Task: estimate the r2SCAN+rVV10 result for AgNb2 (space group I4/mmm) (remark: doubtful: it includes the strain energy of another functional's geometry).
Answer: E_f 0.12 eV/atom